DFT results

Formula & Symmetry & System & Functional & Remark & Result \\
\hline
amorphous GaZnO_x (Ga/Zn = 1/1) & - & O atom (neighbours Ga at 1.80 Å (which has 4 O), Ga at 1.81 Å (3 O); 3.43 Å from the defect) at an O vacancy holding one H (charge 0; as H on metal; the missing O was bonded to 1 Ga and 3 Zn; nearest metals Zn at 1.7 Å, Zn at 2.0 Å, Ga at 2.2 Å, Zn at 2.7 Å and Ga at 3.3 Å) & r²SCAN & a learned potential made the glass; this form is never the stable one in HSE06 & site-projected s spin magnetisation (PAW sphere) 0.004 electrons; p component of the local spin magnetization in the PAW sphere 0.097 electrons \\
gas-phase dissociative ionization e⁻ + Ge(O)Me2 → Ge(O)Me + CH3⁺ + 2 e⁻ & - & - & CCSD(T)//ωB97X-D3(BJ) & not checked against measurements & reaction threshold energy from thermochemistry at 0 K 12.72 eV \\
Al-doped rutile TiO$_{2}$ with 1 Al replacing Ti and 1 interstitial H per 8 formula units & - & coherent (110) epitaxy on SnO$_{2}$, most stable of the configurations tested, P1, ideal rutile setting with a ≤ b, single-domain state at 0 K, strain held fixed & PBEsol & the same calculation in r2SCAN+rVV10 missed its lab check; the cell is polar, so this may be a frozen ferroelectric's response; undoped rutile TiO2 comes out much too soft & smallest eigenvalue of the static dielectric tensor 46.7; middle eigenvalue of the static dielectric tensor 53.1; largest eigenvalue of the static dielectric tensor 66.4 \\
five-coordinate site of α-AlF$_{3}$(01$\bar{1}$2) & - & ligand transfer F* + SiHCl(CH3)2 → Cl* + SiHF(CH3)2, which hands Cl to a top Al atom (originally bonded to 5 F), 1.92 nm^2 surface supercell & HSE06-D3(BJ)//r²SCAN+rVV10 & r2SCAN+rVV10 missed its lab check on barriers & forward activation barrier starting from the adsorbed reactant 0.64 eV; ΔE$_{TS}$ (relative to the separated reactants) -0.41 eV; reverse reaction barrier with the products still adsorbed 0.44 eV \\
reaction MoO(acac)2* → Mo(acac)2* + O* on Mo(321) & - & acac: acetylacetonate & RPBE//rev-vdW-DF2 & - & energy barrier for the surface reaction from the adsorbed initial state 0.28 eV \\
gas-phase electron-impact dissociative ionization Nb(OH) + e⁻ → OH⁺ + Nb + 2e⁻ & - & - & ωB97M-V//ωB97X-D3(BJ) & not checked against measurements & reaction threshold energy from thermochemistry at 0 K 17.68 eV \\
CH$_{2}$CH* → CH$_{2}$* + CH* on Rh(211) & - & - & harmonic transition-state theory on r²SCAN+rVV10//rev-vdW-DF2 & the same calculation in rev-vdW-DF2 missed its lab check on barriers; the slab's lower magnetic state isn't used & log10 of the forward rate constant in s⁻¹ at 200 °C 2.8; log10 of the forward rate constant in s⁻¹ at 300 °C 4.5; log10 of the forward rate constant in s⁻¹ at 400 °C 5.7; base-10 logarithm of the per-site reverse rate constant in s⁻¹ at 300 °C and unit coverages 0.3 \\
bare (110) face of NiAl & - & C atom (in C4F4; bonded to F and C, and to Ni and Al of the surface) of reacted hexafluorobutadiene (split into 2 × F (on Al) and C4F4 (on Al and Ni)), surface concentration Γ = 1.08 nm⁻² & RPBE ΔSCF on r²SCAN+rVV10 geometries & not checked against measurements; other products may be lower & C 1s CLS (reference: C bonded to 2 F and C in C$_{4}$F$_{6}$ gas, adsorbate-free surface WF added) -5.62 eV \\
wurtzite AlN with Ca on 16.7% of the cation sites and Si on 16.7% of the cation sites & - & (0001) film at +1% biaxial strain, one quasi-random Al32Ca8Si8N48 cell, single domain & r²SCAN+rVV10 & - & electronic (clamped-ion) part of the piezoelectric coefficient e33 -0.42 C/m²; ionic contribution to the piezoelectric coefficient e33 1.68 C/m²; clamped-ion elastic stiffness constant c33 415 GPa \\
gas-phase reaction Ti(NMe2)3(OtBu) → Ti(NMe2)3(OH) + Me2C=CH2 & - & - & ωB97M(2)//ωB97M-V & not checked against measurements & enthalpy of activation at 298 K (one step) 246.0 kJ mol⁻¹ \\
TiSi & Pnma, orthorhombic & titanium-site cobalt ($\mathrm{Co_{Ti}}$) & r²SCAN & not checked against measurements; it's magnetic in only some functionals & formation energy above that of the most favorable Co site, at the Ti-rich extreme where the formation energy of a native defect falls to zero 4.07 eV; formation energy above that of the most favorable Co site, at the Si-rich extreme where the formation energy of a native defect falls to zero 0.00 eV; formation energy above that of the most favorable Co site, for chemical potentials at the middle of their allowed range 0.56 eV \\
amorphous SiO2 with 4.1 OH per nm² & - & reaction O-H* + HfCp(NMe2)3 → O-Hf(C5H5)(NMe2)2* + HNMe2 (HfCp(NMe2)3 = (cyclopentadienyl)tris(dimethylamido)hafnium) at a full inhibitor layer of 1,2,4-triazole (bound by triazole + OH* → C2H2N3* + H2O; 3.4 per nm²), less one molecule per cell,, 1.45 nm² cell, gas at 10 Pa & transition-state theory on ωB97M-V//r²SCAN+rVV10 & not checked against measurements; from a constrained structure, not a true saddle; one patch of a glass that a learned potential made; the slab has a lower form; with estimated vibrations & log10 of the net turnover frequency in s⁻¹ at 150 °C, neglecting competing reactions 2.4; log10 of the net turnover frequency in s⁻¹ at 250 °C, neglecting competing reactions 1.0; log10 of the net turnover frequency in s⁻¹ at 350 °C, neglecting competing reactions 0.0 \\
amorphous form of InGaZnO$_{4}$ & - & O atom (bonded to 3 In and 1 Ga at 2.04 to 2.38 Å), no defects, quench #5 & LAK on r²SCAN geometries & such values missed their lab check; a learned potential made the glass & ¹⁷O quadrupolar coupling constant C_Q -1.13 MHz \\
the gas-phase dissociative electron attachment e⁻ + TiHCl → TiH + Cl⁻ & - & - & PBE0-D3(BJ)//ωB97X-D3(BJ) & not checked against measurements & reaction threshold energy from thermochemistry at 0 K 1.27 eV \\
N vacancy in the near-interface region of Si$_{3}$N$_{4}$ on polar-face GaN & - & a-Si$_{3}$N$_{4}$/GaN(0001) Ga-face, interface 1, 1.2 Å into the a-Si$_{3}$N$_{4}$, site bonded to 1 Ga and 2 Si & HSE06 & one site in one model; a metastable level; the glass itself may hold the carrier; this method missed its lab check & (+2/+1) charge transition level above the VBM of GaN 0.56 eV; thermodynamic transition level (+2/+1), energy below the conduction band edge of GaN 2.65 eV; trap energy E$_{T}$ − E$_{V}$ for the +2/+1 transition, with respect to the a-Si$_{3}$N$_{4}$ valence band 0.06 eV; E$_{CBM}$(a-Si$_{3}$N$_{4}$) − ε(+2/+1) 4.38 eV \\
(0001) surface of ruthenium with a quarter monolayer of oxygen in a (2×2) array of hcp hollows, following uptake of 7.9 chlorine atoms per square nanometer & - & removal of one surface atom as RuOCl4(g), 1.01 nm^2 surface supercell & r²SCAN+rVV10 & not checked against measurements; an upper bound & removal energy of the most easily removed site found, with surface species providing any ligands 8.27 eV \\
the reactant complex of the gas-phase abstraction Mo(N(CH3)2)4 + OH → Mo(CH3NCH2)(N(CH3)2)3 + H2O & - & doublet & ωB97X-D3(BJ) & - & C-H internuclear distance for the bond broken in going from reactants to products 1.10 Å; C-H Mayer bond order (bond broken by the reaction) 0.94; r(O–H) for the bond made in the reaction 2.23 Å; O-H MBO (bond formed on reaction) 0.00 \\
C_Si in C54-TiSi$_{2}$(131) (Si/Ti termination, site depth 0.5 Å) & - & axis convention a < b < c & rev-vdW-DF2 & this method missed its lab check on pure metals; a host atom moved far off its site & substitutional defect formation energy (μ_C from gaseous CH$_{4}$ minus 2 H$_{2}$, μ_Si from bulk solid Si) 2.68 eV; ΔE$_{seg}$ (this site minus the equivalent site at 4.6 Å depth) -1.41 eV \\
monoclinic ZrO$_{2}$ in P21/c symmetry with an Si fraction of 6.25% on the cation sites, dopants occupying neighbouring cation planes in turn, the planes normal to c of the polar phase & - & no applied stress or strain, modeled with a Zr$_{30}$Si$_{2}$O$_{64}$ cell & PBEsol & not checked against measurements; the monoclinic phase is strongly distorted & energy relative to the polar o-phase (Pca2_1) -54.6 meV per formula unit \\
amorphous SiO2 between Pt(111) electrodes & - & mean line of the regular O atoms 3 to 5.5 Å from the metal in the amorphous SiO2 in a stack & PBEsol on r²SCAN geometries & one small model of the interface; the stack has a lower, rebuilt form & spread (standard deviation) of initial-state 1s core-level shifts among oxygen atoms 0.15 eV \\
single Ti atom on S-deficient freestanding monolayer 1H-TaS$_{2}$, one S atom removed from the top surface & - & at the highest point of the minimum-energy path through the sheet & rev-vdW-DF2 & - & out-of-plane position relative to the sheet center plane -0.74 Å; net Bader charge of Ti 1.49 e; site-projected moment of Ti (Hirshfeld scheme) 0.00 μ_B; total spin moment of the cell 0 μ_B; nearest-neighbor Ti–S distance 2.27 Å; nearest-neighbor Ti–Ta distance 2.91 Å \\
amorphous In-Ga oxide (In:Ga = 3:1) & - & O atom (bonded to 4 In; 2.67 Å from the defect) at an O vacancy holding one H (charge +1; as H on metal; the missing O was bonded to 4 In; nearest metals In at 2.0 Å, In at 2.4 Å, In at 2.5 Å, In at 2.6 Å and In at 3.2 Å) & HSE06 on r²SCAN geometries & such values missed their lab check; a learned potential made the glass & ¹⁷O quadrupolar coupling constant C_Q -3.03 MHz \\
MeSO3H adsorbed on hydroxylated monoclinic ZrO2(-111), with 4.5 bridging OH per nm² & - & not dissociated, surface concentration 0.75E14 cm-2 & r²SCAN+rVV10 & not checked against measurements; at best metastable, as a reacted form is lower in r2SCAN+rVV10; a bond of the surface opens & binding energy to the surface (negative if bound) -1.30 eV \\
ZrGeSb & P4/nmm, tetragonal & r2SCAN-relaxed structure & r²SCAN + Boltzmann transport with a constant mean free path & not checked against measurements & relative resistivity change in a transverse magnetic field (orbital effect, averaged over three axes, B times mean free path of 100 T nm) 1.4 %; relative resistivity change in a transverse magnetic field (orbital effect, averaged over three axes, B times mean free path of 1000 T nm) 42 %; three-axis-averaged longitudinal orbital magnetoresistance at Bλ = 100 T·nm 0.62 %; three-axis-averaged longitudinal orbital magnetoresistance at Bλ = 1000 T·nm 15 % \\